{"compound": "cleavage of the Si–Si bond in the Si cluster model Si(SiH3)(OH)2-SiH3 by aqueous HF2⁻", "system": "etchant 1 mol dm⁻³, 1 additional explicit solvent water, associative mechanism", "method": "ωB97M-V/C-PCM//B3LYP-D4", "remark": "this method missed its lab check; the change with temperature is unreliable; with so few waters the barrier may be far off", "log₁₀(k_TST/s⁻¹) per bond (80 °C, [etchant] = 1 M)": 4.4}
{"compound": "aqueous oxidation of the Ge-Ge bond of Ge(OGeH3)3-GeH3 (a cluster model of germanium under its native oxide) by H2O2", "system": "with 3 extra water molecules treated explicitly, 1 mol L⁻¹ etchant, oxidation via a multistep mechanism", "method": "LC-ωPBE-D3(BJ)/SMD//B3LYP-D4", "remark": "this method missed its lab check; the change with temperature is unreliable; ωB97M-V's barriers for Ge and SiGe are far above those from measured etch rates", "log₁₀(k_TST/s⁻¹) per bond (80 °C, [etchant] = 1 M)": -10.0}
{"compound": "H3PO4-mediated hydrolytic cleavage of the Si–Si bond of the silicon model cluster SiF3-SiH3 in water", "system": "3 added explicit waters, c(etchant) = 1 mol/L, along the associative path", "method": "r2SCAN-D4/SMD//B3LYP-D4", "remark": "this method missed its lab check; the change with temperature is unreliable", "log₁₀(k_TST/s⁻¹) per bond (80 °C, [etchant] = 1 M)": -4.4, "log₁₀(k_TST/s⁻¹) per bond (160 °C, [etchant] = 1 M)": -3.1}
{"compound": "HF2⁻-mediated Ge–O bond scission in the GeO2 model cluster Ge(OH)3-OGe(OH)3 in water", "system": "2 added explicit waters, c(etchant) = 1 mol/L, along the associative path", "method": "PBE0-D3(BJ)/SMD//B3LYP-D4", "remark": "this method missed its lab check; the change with temperature is unreliable", "log₁₀(k_TST/s⁻¹) per bond (80 °C, [etchant] = 1 M)": 8.9}
{"compound": "H3O⁺-mediated hydrolysis of the Si–O bond of Si(OH)3-OH in water", "system": "etchant 1 mol dm⁻³, 1 additional explicit solvent water, associative mechanism", "method": "PBE0-D3(BJ)/SMD//B3LYP-D4", "remark": "this method missed its lab check; the change with temperature is unreliable; with so few waters the barrier may be far off", "log₁₀(k_TST/s⁻¹) per bond (80 °C, [etchant] = 1 M)": 2.7, "log₁₀(k_TST/s⁻¹) per bond (160 °C, [etchant] = 1 M)": 3.2}
{"compound": "NH3-mediated W–O bond hydrolysis in WO2(OH)–OWO2OH (WO3 cluster model) in water", "system": "3 additional explicit water molecules, 1 M etchant, hydrolysis", "method": "ωB97M-V/C-PCM//B3LYP-D4", "remark": "this method missed its lab check; the change with temperature is unreliable; the vibrations don't confirm a saddle; the metal has fewer neighbors than in many solids, so may react far more easily than its film; the metal may hold too few waters; ωB97M-V's barriers on metals are below measured ones; forms with a further bridge, which can be much lower, were left out", "log₁₀(k_TST/s⁻¹) per bond (80 °C, [etchant] = 1 M)": 6.7}
{"compound": "Si–C bond cleavage by HF in the low-k organosilicate cluster model Si(OH)3-CH3 in aqueous solution", "system": "2 added explicit waters, c(etchant) = 1 mol/L, along the associative path", "method": "LC-ωPBE-D3(BJ)/SMD//B3LYP-D4", "remark": "this method missed its lab check; the change with temperature is unreliable", "log₁₀(k_TST/s⁻¹) per bond (80 °C, [etchant] = 1 M)": -14.4}
{"compound": "aqueous cleavage of the Si-Ge bond of SiH2-Ge on an edge of a ten-atom cage cut from silicon and capped with H, as on a (100) face, with Si elsewhere (a cluster model of SiGe) by HF2⁻", "system": "3 added explicit waters, c(etchant) = 1 mol/L, along the associative path", "method": "LC-ωPBE-D3(BJ)/SMD//B3LYP-D4", "remark": "this method missed its lab check; the change with temperature is unreliable; rough, as its top isn't a saddle; ωB97M-V's barriers for Ge and SiGe are far above those from measured etch rates", "log₁₀(k_TST/s⁻¹) per bond (80 °C, [etchant] = 1 M)": -3.6}
{"compound": "attack of aqueous F⁻, accompanied by NH4⁺, on SiO2 (modeled by the Si(OSiH3)(OH)F-OSiH3 cluster) with rupture of the Si–O bond", "system": "3 extra explicit H2O, [preassociated etchant] = 1 M, associative mechanism", "method": "r2SCAN-D4/SMD//B3LYP-D4", "remark": "this method missed its lab check; the change with temperature is unreliable", "base-10 logarithm of the per-bond Eyring rate in s⁻¹ at 80 °C and a pre-associated etchant concentration of 1 mol L⁻¹": 2.0}
{"compound": "the aqueous cleavage of the Ge-Ge bond of Ge(OGeH3)(GeH3)2-GeH3 (a cluster model of germanium under its native oxide) by HF", "system": "3 further explicit waters, etchant at 1 mol/L, direct path with no adduct", "method": "r2SCAN-D4/SMD//B3LYP-D4", "remark": "this method missed its lab check; the change with temperature is unreliable; ωB97M-V's barriers for Ge and SiGe are far above those from measured etch rates", "log₁₀(k_TST/s⁻¹) per bond (80 °C, [etchant] = 1 M)": -8.7}
{"compound": "water-induced Ga–N bond scission in aqueous GaCl2(H2O)-NHGa(OH)2(H2O) (a molecular model of GaN)", "system": "3 extra explicit H2O, pure water, hydrolysis reaction", "method": "PBE0-D3(BJ)/SMD//B3LYP-D4", "remark": "this method missed its lab check; the change with temperature is unreliable; the metal has fewer neighbors than in many solids, so may react far more easily than its film; the metal may hold too few waters; ωB97M-V's barriers on metals are below measured ones; forms with a further bridge, which can be much lower, were left out", "log10 of the Eyring rate constant per bond (s⁻¹) in pure water at 80 °C": 4.1, "log10 of the Eyring rate constant per bond (s⁻¹) in pure water at 160 °C": 4.1}
{"compound": "the aqueous oxidation of the Ge-Ge bond of GeH2(OH)-GeH3 (a cluster model of germanium) by H2O2 with NH3", "system": "3 further explicit waters, etchant at 1 mol/L, its parts already together, one-step oxidation", "method": "r2SCAN-D4/SMD//B3LYP-D4", "remark": "this method missed its lab check; the change with temperature is unreliable; ωB97M-V's barriers for Ge and SiGe are far above those from measured etch rates", "base-10 logarithm of the per-bond Eyring rate in s⁻¹ at 80 °C and a pre-associated etchant concentration of 1 mol L⁻¹": 1.5}
{"compound": "aqueous H2O2 + HF oxidation of the Si–H bond of SiH3-H", "system": "3 extra explicit H2O, preassociated etchant at 1 mol/L, concerted oxidation", "method": "ωB97M-V/C-PCM//B3LYP-D4", "remark": "this method missed its lab check; the change with temperature is unreliable", "base-10 logarithm of the per-bond Eyring rate in s⁻¹ at 80 °C and a pre-associated etchant concentration of 1 mol L⁻¹": -9.5}
{"compound": "cleavage of the Si–Si bond in the Si cluster model SiH(SiH3)2-SiH3 by aqueous OH⁻", "system": "6 added explicit waters, c(etchant) = 1 mol/L, along the associative path", "method": "ωB97M-V/C-PCM//B3LYP-D4", "remark": "this method missed its lab check; the change with temperature is unreliable", "log₁₀(k_TST/s⁻¹) per bond (80 °C, [etchant] = 1 M)": 2.2}
{"compound": "the aqueous oxidation of the Si-Ge bond of Si(GeH3)(OH)2-GeH3 (a cluster model of SiGe) by H2O2", "system": "1 further explicit water, etchant at 1 mol/L, multistep oxidation", "method": "LC-ωPBE-D3(BJ)/SMD//B3LYP-D4", "remark": "this method missed its lab check; the change with temperature is unreliable; ωB97M-V's barriers for Ge and SiGe are far above those from measured etch rates", "log₁₀(k_TST/s⁻¹) per bond (80 °C, [etchant] = 1 M)": -6.0}
{"compound": "attack of aqueous F⁻, accompanied by NH4⁺, on SiO2 (modeled by the Si(OSiH3)2(OH)-OH cluster) with rupture of the Si–O bond", "system": "3 extra explicit H2O, [preassociated etchant] = 1 M, associative mechanism", "method": "PBE0-D3(BJ)/SMD//B3LYP-D4", "remark": "this method missed its lab check; the change with temperature is unreliable", "base-10 logarithm of the per-bond Eyring rate in s⁻¹ at 80 °C and a pre-associated etchant concentration of 1 mol L⁻¹": 1.9}
{"compound": "Si-C scission of Si(OH)3-CF3 by undissociated HF in water, modelling a low-k film before or after plasma exposure", "system": "3 added explicit waters, c(etchant) = 1 mol/L, along the associative path", "method": "r2SCAN-D4/SMD//B3LYP-D4", "remark": "this method missed its lab check; the change with temperature is unreliable", "log₁₀(k_TST/s⁻¹) per bond (80 °C, [etchant] = 1 M)": 0.3}
{"compound": "oxidation of the Ge–Si bond in GeH2(OH)-SiH3 (a cluster model of SiGe) by aqueous H2O2 in the presence of HF", "system": "+3 explicit H2O, [preassociated etchant] = 1 M, stepwise oxidation", "method": "r2SCAN-D4/SMD//B3LYP-D4", "remark": "this method missed its lab check; the change with temperature is unreliable; ωB97M-V's barriers for Ge and SiGe are far above those from measured etch rates", "base-10 logarithm of the per-bond Eyring rate in s⁻¹ at 80 °C and a pre-associated etchant concentration of 1 mol L⁻¹": 0.9}
{"compound": "the aqueous oxidation of the Si-H bond of SiH(GeH3)2-H (a cluster model of SiGe) by H2O2 with NH3", "system": "3 further explicit waters, etchant at 1 mol/L, its parts already together, multistep oxidation", "method": "LC-ωPBE-D3(BJ)/SMD//B3LYP-D4", "remark": "this method missed its lab check; the change with temperature is unreliable", "base-10 logarithm of the per-bond Eyring rate in s⁻¹ at 80 °C and a pre-associated etchant concentration of 1 mol L⁻¹": -9.2}
{"compound": "OH⁻(aq) with N(CH3)4⁺(aq) cleaving the Si-Si bond of SiH-Si at a corner of a ten-atom silicon cluster capped with H modelling a (111) surface", "system": "3 extra explicit H2O, [preassociated etchant] = 1 M, associative mechanism", "method": "LC-ωPBE-D3(BJ)/SMD//B3LYP-D4", "remark": "this method missed its lab check; the change with temperature is unreliable", "base-10 logarithm of the per-bond Eyring rate in s⁻¹ at 80 °C and a pre-associated etchant concentration of 1 mol L⁻¹": 1.8}
{"compound": "cleavage of the Si(OH)F-Si back bond (the Si-Si bond) by aqueous HF and H3O⁺ on an edge of a ten-atom Si cluster capped with H, representing a Si(100) face", "system": "3 extra explicit H2O, [preassociated etchant] = 1 M, associative mechanism", "method": "LC-ωPBE-D3(BJ)/SMD//B3LYP-D4", "remark": "this method missed its lab check; the change with temperature is unreliable", "base-10 logarithm of the per-bond Eyring rate in s⁻¹ at 80 °C and a pre-associated etchant concentration of 1 mol L⁻¹": -4.6}
{"compound": "cleavage of the Ti–O bond of the titanium silicate cluster model TiF3-OSi(OH)3 by OH⁻ in water", "system": "3 additional explicit water molecules, 1 M etchant, hydrolysis", "method": "PBE0-D3(BJ)/SMD//B3LYP-D4", "remark": "this method missed its lab check; the change with temperature is unreliable; the metal has fewer neighbors than in many solids, so may react far more easily than its film; the metal may hold too few waters; ωB97M-V's barriers on metals are below measured ones; forms with a further bridge, which can be much lower, were left out", "log₁₀(k_TST/s⁻¹) per bond (80 °C, [etchant] = 1 M)": 9.1}
{"compound": "the aqueous cleavage of the Si-H bond of SiH2(SiH3)-H (a cluster model of silicon) by OH⁻ with N(CH3)4⁺", "system": "3 further explicit waters, etchant at 1 mol/L, its parts already together, associative path", "method": "LC-ωPBE-D3(BJ)/SMD//B3LYP-D4", "remark": "this method missed its lab check; the change with temperature is unreliable", "base-10 logarithm of the per-bond Eyring rate in s⁻¹ at 80 °C and a pre-associated etchant concentration of 1 mol L⁻¹": 1.8}
{"compound": "SnF3-NHSn(OH)3 + H2O reaction (aq, Sn–N cleavage, cluster model of oxidized Sn nitride surface)", "system": "3 extra explicit H2O, pure water, hydrolysis reaction", "method": "LC-ωPBE-D3(BJ)/SMD//B3LYP-D4", "remark": "this method missed its lab check; the change with temperature is unreliable; the metal has fewer neighbors than in many solids, so may react far more easily than its film; the metal may hold too few waters; ωB97M-V's barriers on metals are below measured ones; forms with a further bridge, which can be much lower, were left out", "log10 of the Eyring rate constant per bond (s⁻¹) in pure water at 80 °C": -0.7, "log10 of the Eyring rate constant per bond (s⁻¹) in pure water at 160 °C": 1.9}